| Formula | Case | Theory | Remark | Result |
|---|---|---|---|---|
| crystalline silicon (Fd-3m) with 7.7×10²⁰ cm⁻³ of vanadium impurities occupying 1.56% of the lattice sites | periodic neutral impurities, r2SCAN lattice of the undoped host, spin-orbit coupling neglected | LAK on r2SCAN geometries | not checked against measurements; one dopant per cell can't show mixed charge states | number of free carriers per dopant atom in the host bands 0.00 |
| cubic SrTiO3 (Pm-3m) with Ce on 3.7% of the Ti sites (6.2×10²⁰ cm⁻³) | periodic array of neutral dopants, at the undoped r2SCAN lattice, no spin-orbit coupling | DFT (r2SCAN) | not checked against measurements; forms that distort the whole host were lower | number of free carriers per dopant atom in the host bands 0.00 |
| bismuth-doped In2O3 (Ia-3) containing 9.5×10²⁰ cm⁻³ of substitutional Bi_In (3.12% of that sublattice) | periodic supercell, dopant charge state q = 0, site next to 6 O, undoped r2SCAN cell parameters, site point group -3, SOC not included | DFT (r2SCAN) | not checked against measurements; another form is close in energy, and other methods may prefer it; one dopant per cell can't show mixed charge states | number of free carriers per dopant atom in the host bands 0.00 |
| GaN (P63mc) with Hg on 6.25% of the Ga sites (2.7×10²¹ cm⁻³) | periodic array of neutral dopants, at the undoped r2SCAN lattice, no spin-orbit coupling | HSE06 on r2SCAN geometries | not checked against measurements; one dopant per cell can't show mixed charge states | number of free carriers per dopant atom in the host bands 0.00 |
| 4H-SiC:Mn (P63mc, [Mn] = 3.0×10²¹ cm⁻³, 6.25% of Si sites) | uncharged dopants in a regular array, each on a quasi-cubic site next to 4 carbon atoms, r2SCAN lattice as before doping, 3m symmetry at the dopant, SOC ignored | LAK on r2SCAN geometries | not checked against measurements; another form is close in energy, and other methods may prefer it; one dopant per cell can't show mixed charge states | number of free carriers per dopant atom in the host bands 0.00 |
| InP (F-43m) with Al on 3.12% of the In sites (6.1×10²⁰ cm⁻³) | periodic array of neutral dopants, at the undoped r2SCAN+rVV10 lattice, no spin-orbit coupling | HSE06 on r2SCAN geometries | not checked against measurements | number of free carriers per dopant atom in the host bands 0.00; calculated host Eg without dopants 1.393 eV; calculated doped-supercell band gap (filled to empty bands, sampled k-points) 1.422 eV |
| Zr_Ge-doped rutile-type GeO2 (P42/mnm) at 2.08% Ge-site occupancy (7.5×10^20 cm^-3) | periodic neutral impurities, r2SCAN lattice of the undoped host, spin-orbit coupling neglected | LAK on r2SCAN geometries | not checked against measurements | number of free carriers per dopant atom in the host bands 0.00 |
| SiC (polytype 4H, P63mc) with 7.6×10²⁰ cm⁻³ of Mn impurities at 1.56% occupancy of the Si sublattice | uncharged dopants in a regular array, each on a quasi-cubic site next to 4 carbon atoms, r2SCAN lattice as before doping, 3m symmetry at the dopant, SOC ignored | DFT (r2SCAN) | not checked against measurements; another form is close in energy, and other methods may prefer it; one dopant per cell can't show mixed charge states | number of free carriers per dopant atom in the host bands 0.00 |
| SiC (polytype 4H, P63mc) with 7.6×10²⁰ cm⁻³ of Mg impurities at 1.56% occupancy of the C sublattice | supercell with periodic neutral dopants, hexagonal site, 4 nearest-neighbour Si, lattice vectors of the undoped host (r2SCAN), site symmetry m, scalar-relativistic (no SOC) | LAK on r2SCAN geometries | not checked against measurements; another form is close in energy, and other methods may prefer it; one dopant per cell can't show mixed charge states | number of free carriers per dopant atom in the host bands 0.00 |
| 2H-MoS2:Ti (P63/mmc, [Ti] = 7.7×10²⁰ cm⁻³, 4.17% of Mo sites) | layered bulk, periodic dopants (q = 0), undoped r2SCAN+rVV10 cell, w/o SOC | HSE06 on r2SCAN+rVV10 geometries | not checked against measurements; one dopant per cell can't show mixed charge states | number of free carriers per dopant atom in the host bands 0.00 |
| InGaZnO4 (R3m) with Pb on 11.1% of the Zn sites (1.4×10²¹ cm⁻³) | crystal with Ga and Zn in separate layers, periodic array of neutral dopants, at the undoped r2SCAN lattice, no spin-orbit coupling | TASK on r2SCAN geometries | not checked against measurements; one dopant per cell can't show mixed charge states | number of free carriers per dopant atom in the host bands 0.00 |
| heavily doped InAs (F-43m) with 3.12% substitution of In by Al ([Al] = 5.6×10²⁰ cm⁻³) | periodic impurity array (q = 0), undoped r2SCAN+rVV10 latt. params., w/o SOC | TASK on r2SCAN geometries | not checked against measurements | number of free carriers per dopant atom in the host bands 0.00 |
| cubic BN (F-43m) with C on 3.12% of the B sites (2.7×10²¹ cm⁻³) | periodic array of neutral dopants, at the undoped r2SCAN lattice, site symmetry 3m, no spin-orbit coupling | DFT (r2SCAN) | not checked against measurements; one dopant per cell can't show mixed charge states | number of free carriers per dopant atom in the host bands 0.00 |
| MgZnO2 (Pmc21) with Hf on 3.12% of the Zn sites (6.6×10²⁰ cm⁻³) | ordered alloy, periodic array of neutral dopants, at the undoped r2SCAN lattice, no spin-orbit coupling | LAK on r2SCAN geometries | not checked against measurements; one dopant per cell can't show mixed charge states | number of free carriers per dopant atom in the host bands 0.00 |
| heavily Ge-doped InAlP2 (P-4m2) with 3.12% substitution on the In sublattice (3.4×10²⁰ cm⁻³) | non-SOC calculation, ordered alloy host at its undoped r2SCAN lattice constants, periodic neutral impurity array | DFT (r2SCAN) | not checked against measurements; one dopant per cell can't show mixed charge states | number of free carriers per dopant atom in the host bands 0.00 |
| 2H-MoSe2 (space group P63/mmc) doped with 2.0×10²¹ cm⁻³ tellurium occupying 6.25% of the selenium sites | layered bulk, periodic dopants (q = 0), undoped r2SCAN+rVV10 cell, w/o SOC | HSE06 on r2SCAN+rVV10 geometries | not checked against measurements | number of free carriers per dopant atom in the host bands 0.00; calculated host Eg without dopants 1.388 eV; calculated doped-supercell band gap (filled to empty bands, sampled k-points) 1.310 eV |
| cubic SrTiO3 (Pm-3m) with Ge on 6.25% of the Ti sites (1.0×10²¹ cm⁻³) | periodic array of neutral dopants, at the undoped r2SCAN lattice, no spin-orbit coupling | HSE06 on r2SCAN geometries | not checked against measurements | number of free carriers per dopant atom in the host bands 0.00; calculated host Eg without dopants 3.306 eV; calculated doped-supercell band gap (filled to empty bands, sampled k-points) 3.345 eV |
| AlN (hexagonal, P63mc) with 2.78% S occupancy on the N site (1.3×10²¹ cm⁻³) | q = 0 dopants in a periodic supercell, undoped-host r2SCAN lattice parameters, site symmetry Cs, scalar-relativistic | HSE06 on r2SCAN geometries | not checked against measurements; one dopant per cell can't show mixed charge states | number of free carriers per dopant atom in the host bands 0.00 |
| 4H-SiC:S (P63mc, [S] = 1.3×10²¹ cm⁻³, 2.78% of Si sites) | supercell with periodic neutral dopants, hexagonal site, 4 nearest-neighbour C, lattice vectors of the undoped host (r2SCAN), site symmetry m, scalar-relativistic (no SOC) | DFT (r2SCAN) | not checked against measurements; another form is close in energy, and other methods may prefer it; one dopant per cell can't show mixed charge states | number of free carriers per dopant atom in the host bands 0.00 |